DFT results

When ScNaS2 (R-3m) (on the lattice of ScInS2) is calculated with r²SCAN0, the calculated smallest direct gap is 4.048 eV.
When NiPtSi₂ (Pmn2₁) is calculated with r²SCAN, the formation energy is -0.57 eV per atom.
We ran GGA-PBEsol on PNO (P3₂) (remark: without LO-TO splitting) and found that its highest zone-center phonon is 1307 cm⁻¹.
When CdMg₃O₄ (C2/m) is calculated with r²SCAN, the volume is 10.3 Å³ per atom.
We ran HSE06+D3 on NOClF4 (I4cm) and found that its volume is 14.3 Å³ per atom.
We ran DD-r²SCANH on Sc2InYN4 (Cmmm) and found that its calculated smallest direct gap is 1.785 eV.
When WTi (Fd3̄m) is calculated with OFR2, the volume is 15.8 Å³ per atom.
We ran HSE06 on TaRh2B4 (Immm) (-1.5% uniaxial strain along [001]) and found that its calculated band gap is 0.00 eV.
When chalcostibite CuSbS₂ (+1% strain along [001], no Poisson relaxation) is calculated with GGA-PBEsol, the energy relative to the unstrained cell is 0.597 meV/atom and the uniaxial stress, positive in tension is 0.937 GPa.
When V5Ir (Cmmm) is calculated with MACE-MPA-0 (machine-learned potential), the volume is 13.6 Å³ per atom.
When SnLi₂K₂Te₄ (Fmm2) (+2.4% isotropic strain within the (001) plane) is calculated with HISS, the calculated smallest direct gap is 2.305 eV.
We ran MS-PBEl on TiIrRhAl6 (P4mm) and found that its volume is 17.7 Å³ per atom.
When PbSn₂Si₅ (P4̄2m) (-0.75% [001] uniaxial strain) is calculated with HSE06, the volume is 25.6 Å³ per atom.
When La₂OS₂ (Ibam) is calculated with HSE06, the density is 5.298 g/cm³, the mean distance to the nearest neighbour is 2.585 Å, the lattice constant a is 6.548 Å, the lattice constant b is 11.59 Å, the lattice constant c is 5.912 Å and the mean distance from the S site to its 7 nearest neighbours is 3.059 Å.
We ran GGA-PBEsol on Ga₂MnSe₄ (I4̄) and found that its magnetic moment is 0.71 μB per atom.
When Rb4SeSO6 (P3m1) is calculated with SevenNet-0 (machine-learned potential), the bulk modulus is 19 GPa.
We ran PET-MAD-S 1.6+D3(BJ) (machine-learned potential) on Fr2CsK3Cl6 (C2/m) and found that its shear modulus (Hill average) is 8.05 GPa, its Young's modulus (Hill average) is 20.81 GPa, its Poisson's ratio (Hill average) is 0.293, its longitudinal speed of sound in a polycrystal is 2.837 km/s, its transverse speed of sound in a polycrystal is 1.535 km/s and its elastic Debye temperature is 153.3 K.
We ran PET-OMat-S (machine-learned potential) on Au₉Pt₂Ni (C2/m) and found that its transverse speed of sound in a polycrystal is 1.004 km/s and its elastic Debye temperature is 132.5 K.
We ran HSE06 on Pt₂W₃Mo₃ (R32) and found that its calculated band gap is 0.00 eV.
When Au₂GeSSe₂ (Cmc2₁) is calculated with r²SCAN, the density is 6.628 g/cm³, the mean distance to the nearest neighbour is 2.348 Å, the lattice constant b is 8.250 Å, the lattice constant c is 5.968 Å and the mean distance from the Au site to its 4 nearest neighbours is 2.717 Å.
When Al₂CaSe₄ (I4̄2m) is calculated with r²SCAN, the formation energy is -1.29 eV per atom.
When La₃NiO (Pm3̄m) is calculated with GGA-PBEsol (remark: without LO-TO splitting), the highest zone-center phonon is 412 cm⁻¹.
When Ru2Pt3 (R-3m) (+2.4% biaxial strain in the (0001) plane) is calculated with PET-OMat-S (machine-learned potential), the lowest optical phonon at the zone centre (negative if imaginary) is 55.38 cm⁻¹.
We ran HSE06 on La2Zr2O5Te2 (I4/mmm) (at 12 GPa) and found that its calculated band gap is 1.28 eV.